Calculated properties

When the gas-phase protolysis Ti(N(CH3)2)3Cp + CH3OH → Ti(N(CH3)2)3(CH3O) + CpH is calculated with transition-state theory with Eckart tunneling on PW6B95-D3(BJ)//ωB97X-D3(BJ) (remark: the same calculation in ωB97M-V missed its lab check on rates; part of the path wasn't followed, so the barrier may be higher), the decadic logarithm of the reaction rate constant in cm³ per molecule per second at 100 °C in the high-pressure limit is -24.8, the decadic logarithm of the reaction rate constant in cm³ per molecule per second at 200 °C in the high-pressure limit is -22.8, the decadic logarithm of the reaction rate constant in cm³ per molecule per second at 300 °C in the high-pressure limit is -21.4 and the decadic logarithm of the reaction rate constant in cm³ per molecule per second at 400 °C in the high-pressure limit is -20.4.

When the gas-phase protolysis SiCl4 + HBr → SiBrCl3 + HCl is calculated with transition-state theory with Eckart tunneling on PW6B95-D3(BJ)//ωB97X-D3(BJ) (remark: the same calculation in ωB97M-V missed its lab check on rates), the decadic logarithm of the reaction rate constant in cm³ per molecule per second at 100 °C in the high-pressure limit is -35.9, the decadic logarithm of the reaction rate constant in cm³ per molecule per second at 200 °C in the high-pressure limit is -31.0, the decadic logarithm of the reaction rate constant in cm³ per molecule per second at 300 °C in the high-pressure limit is -27.8 and the decadic logarithm of the reaction rate constant in cm³ per molecule per second at 400 °C in the high-pressure limit is -25.5.

We ran transition-state theory with Eckart tunneling on CCSD(T)//ωB97X-D3(BJ) on the exchange reaction SnH2(CH3)2(g) + AlH3(g) → SnH3(CH3)(g) + AlH2(CH3)(g) (remark: not checked against measurements; its basis overbinds saddles with such heavy atoms, so the barrier is probably too low) and found that its decadic logarithm of the reaction rate constant in cm³ per molecule per second at 100 °C in the high-pressure limit is -19.3, its decadic logarithm of the reaction rate constant in cm³ per molecule per second at 200 °C in the high-pressure limit is -18.1, its decadic logarithm of the reaction rate constant in cm³ per molecule per second at 300 °C in the high-pressure limit is -17.3 and its decadic logarithm of the reaction rate constant in cm³ per molecule per second at 400 °C in the high-pressure limit is -16.7.

When the gas-phase proton-transfer reaction WOF4 + H2O2 → WO(OOH)F3 + HF is calculated with transition-state theory with Eckart tunneling on r²SCAN-D4//ωB97X-D3(BJ) (remark: the same calculation in ωB97M-V missed its lab check on rates), the decadic logarithm of the reaction rate constant in cm³ per molecule per second at 100 °C in the high-pressure limit is -16.8, the decadic logarithm of the reaction rate constant in cm³ per molecule per second at 200 °C in the high-pressure limit is -16.2, the decadic logarithm of the reaction rate constant in cm³ per molecule per second at 300 °C in the high-pressure limit is -15.7 and the decadic logarithm of the reaction rate constant in cm³ per molecule per second at 400 °C in the high-pressure limit is -15.4.

We ran transition-state theory with Eckart tunneling on ωB97M-V//ωB97X-D3(BJ) on the gas-phase proton-transfer reaction SiH3CH3 + H2 → SiH4 + CH4 (remark: this method missed its lab check on rates) and found that its decadic logarithm of the reaction rate constant in cm³ per molecule per second at 100 °C in the high-pressure limit is -53.5, its decadic logarithm of the reaction rate constant in cm³ per molecule per second at 200 °C in the high-pressure limit is -45.1, its decadic logarithm of the reaction rate constant in cm³ per molecule per second at 300 °C in the high-pressure limit is -39.4 and its decadic logarithm of the reaction rate constant in cm³ per molecule per second at 400 °C in the high-pressure limit is -35.3.

We ran transition-state theory with Eckart tunneling on r²SCAN-D4//ωB97X-D3(BJ) on the protonolysis reaction WCl6 + (CH3)3CNH2 → W((CH3)3CNH)Cl5 + HCl in the gas phase (remark: the same calculation in ωB97M-V missed its lab check on rates) and found that its decadic logarithm of the reaction rate constant in cm³ per molecule per second at 100 °C in the high-pressure limit is -27.3, its decadic logarithm of the reaction rate constant in cm³ per molecule per second at 200 °C in the high-pressure limit is -24.7, its decadic logarithm of the reaction rate constant in cm³ per molecule per second at 300 °C in the high-pressure limit is -23.0 and its decadic logarithm of the reaction rate constant in cm³ per molecule per second at 400 °C in the high-pressure limit is -21.8.

We ran transition-state theory with Eckart tunneling on ωB97M-V//ωB97X-D3(BJ) on the gas-phase proton-transfer reaction IrCl3 + HCOOH → Ir(HCOO)Cl2 + HCl (remark: this method missed its lab check on rates; overstated, as the saddle lies below the reactants; strong spin-orbit coupling is left out) and found that its decadic logarithm of the reaction rate constant in cm³ per molecule per second at 100 °C in the high-pressure limit is -12.8, its decadic logarithm of the reaction rate constant in cm³ per molecule per second at 200 °C in the high-pressure limit is -13.2, its decadic logarithm of the reaction rate constant in cm³ per molecule per second at 300 °C in the high-pressure limit is -13.4 and its decadic logarithm of the reaction rate constant in cm³ per molecule per second at 400 °C in the high-pressure limit is -13.5.

When the gas-phase proton-transfer reaction SiCl(CH3)3 + HBr → SiBr(CH3)3 + HCl is calculated with transition-state theory with Eckart tunneling on r²SCAN-D4//ωB97X-D3(BJ) (remark: the same calculation in ωB97M-V missed its lab check on rates), the decadic logarithm of the reaction rate constant in cm³ per molecule per second at 100 °C in the high-pressure limit is -31.5, the decadic logarithm of the reaction rate constant in cm³ per molecule per second at 200 °C in the high-pressure limit is -27.6, the decadic logarithm of the reaction rate constant in cm³ per molecule per second at 300 °C in the high-pressure limit is -25.0 and the decadic logarithm of the reaction rate constant in cm³ per molecule per second at 400 °C in the high-pressure limit is -23.2.

We ran transition-state theory with Eckart tunneling on ωB97M-V//ωB97X-D3(BJ) on the gas-phase reaction Hf(CH3O)(MeCp)2(CH3) + cyclo[CH2SiH2CH2SiH2] → Hf(CH2SiH2CH2SiH2OCH3)(MeCp)2(CH3) (second reactant: a molecular model of a carbosilane ring of two Si; surface modeled: a low-k organosilicate) (remark: not checked against measurements; part of the path wasn't followed, so the barrier may be higher) and found that its decadic logarithm of the reaction rate constant in cm³ per molecule per second at 100 °C in the high-pressure limit is -28.4, its decadic logarithm of the reaction rate constant in cm³ per molecule per second at 200 °C in the high-pressure limit is -26.1, its decadic logarithm of the reaction rate constant in cm³ per molecule per second at 300 °C in the high-pressure limit is -24.6 and its decadic logarithm of the reaction rate constant in cm³ per molecule per second at 400 °C in the high-pressure limit is -23.5.

We ran transition-state theory with Eckart tunneling on PW6B95-D3(BJ)//ωB97X-D3(BJ) on the gas-phase abstraction Co(tmeda)Cl2 + CH3 → Co(CH3N(CH2)CH2CH2N(CH3)CH3)Cl2 + CH4 (tmeda: tetramethylethylenediamine) (remark: not checked against measurements; spin-contaminated) and found that its decadic logarithm of the reaction rate constant in cm³ per molecule per second at 100 °C in the high-pressure limit is -17.9, its decadic logarithm of the reaction rate constant in cm³ per molecule per second at 200 °C in the high-pressure limit is -17.2, its decadic logarithm of the reaction rate constant in cm³ per molecule per second at 300 °C in the high-pressure limit is -16.6 and its decadic logarithm of the reaction rate constant in cm³ per molecule per second at 400 °C in the high-pressure limit is -16.1.

We ran transition-state theory with Eckart tunneling on ωB97M-V//ωB97X-D3(BJ) on the gas-phase protolysis Pt(CH3)2(cod) + CH3CH(CH3)OH → Pt(CH3CH(CH3)O)(CH3)(cod) + CH4 (cod: 1,5-cyclooctadiene) (remark: this method missed its lab check on rates) and found that its decadic logarithm of the reaction rate constant in cm³ per molecule per second at 100 °C in the high-pressure limit is -32.9, its decadic logarithm of the reaction rate constant in cm³ per molecule per second at 200 °C in the high-pressure limit is -29.5, its decadic logarithm of the reaction rate constant in cm³ per molecule per second at 300 °C in the high-pressure limit is -27.3 and its decadic logarithm of the reaction rate constant in cm³ per molecule per second at 400 °C in the high-pressure limit is -25.6.

When the gas-phase proton-transfer reaction InH2F + H2 → InH3 + HF is calculated with transition-state theory with Eckart tunneling on PBE0-D3(BJ)//ωB97X-D3(BJ) (remark: the same calculation in ωB97M-V missed its lab check on rates), the decadic logarithm of the reaction rate constant in cm³ per molecule per second at 100 °C in the high-pressure limit is -21.4, the decadic logarithm of the reaction rate constant in cm³ per molecule per second at 200 °C in the high-pressure limit is -19.4, the decadic logarithm of the reaction rate constant in cm³ per molecule per second at 300 °C in the high-pressure limit is -18.0 and the decadic logarithm of the reaction rate constant in cm³ per molecule per second at 400 °C in the high-pressure limit is -17.1.

We ran transition-state theory with Eckart tunneling on PBE0-D3(BJ)//ωB97X-D3(BJ) on the gas-phase insertion Ta(CH3)3Cl2 + GeH2 → Ta(GeH2CH3)(CH3)2Cl2 (remark: the same calculation in ωB97M-V missed its lab check on rates; part of the path wasn't followed, so the barrier may be higher; overstated, as the saddle lies below the reactants; may be far slower at low pressure) and found that its decadic logarithm of the reaction rate constant in cm³ per molecule per second at 100 °C in the high-pressure limit is -12.2, its decadic logarithm of the reaction rate constant in cm³ per molecule per second at 200 °C in the high-pressure limit is -12.5, its decadic logarithm of the reaction rate constant in cm³ per molecule per second at 300 °C in the high-pressure limit is -12.7 and its decadic logarithm of the reaction rate constant in cm³ per molecule per second at 400 °C in the high-pressure limit is -12.8.

When the gas-phase proton-transfer reaction MoCl5 + PH3 → Mo(PH2)Cl4 + HCl is calculated with transition-state theory with Eckart tunneling on PBE0-D3(BJ)//ωB97X-D3(BJ) (remark: the same calculation in ωB97M-V missed its lab check on rates), the decadic logarithm of the reaction rate constant in cm³ per molecule per second at 100 °C in the high-pressure limit is -19.7, the decadic logarithm of the reaction rate constant in cm³ per molecule per second at 200 °C in the high-pressure limit is -18.5, the decadic logarithm of the reaction rate constant in cm³ per molecule per second at 300 °C in the high-pressure limit is -17.7 and the decadic logarithm of the reaction rate constant in cm³ per molecule per second at 400 °C in the high-pressure limit is -17.0.

We ran transition-state theory with Eckart tunneling on PBE0-D3(BJ)//ωB97X-D3(BJ) on the gas-phase abstraction Ir(Me-amd)(CO)2 + Cl → Ir(CH3NC(CH2)NCH3)(CO)2 + HCl (Me-amd: N,N'-dimethylacetamidinate) (remark: not checked against measurements; overstated, as the saddle lies below the reactants; the pair may be trapped as a complex) and found that its decadic logarithm of the reaction rate constant in cm³ per molecule per second at 100 °C in the high-pressure limit is -9.4, its decadic logarithm of the reaction rate constant in cm³ per molecule per second at 200 °C in the high-pressure limit is -9.4, its decadic logarithm of the reaction rate constant in cm³ per molecule per second at 300 °C in the high-pressure limit is -9.4 and its decadic logarithm of the reaction rate constant in cm³ per molecule per second at 400 °C in the high-pressure limit is -9.6.

When the gas-phase insertion W(CH3)6 + SiF2 → W(SiF2CH3)(CH3)5 is calculated with transition-state theory with Eckart tunneling on PBE0-D3(BJ)//ωB97X-D3(BJ) (ωB97X-V for some structures) (remark: the same calculation in ωB97M-V missed its lab check on rates; overstated, as the saddle lies below the reactants; may be far slower at low pressure), the decadic logarithm of the reaction rate constant in cm³ per molecule per second at 100 °C in the high-pressure limit is -14.6, the decadic logarithm of the reaction rate constant in cm³ per molecule per second at 200 °C in the high-pressure limit is -14.7, the decadic logarithm of the reaction rate constant in cm³ per molecule per second at 300 °C in the high-pressure limit is -14.7 and the decadic logarithm of the reaction rate constant in cm³ per molecule per second at 400 °C in the high-pressure limit is -14.7.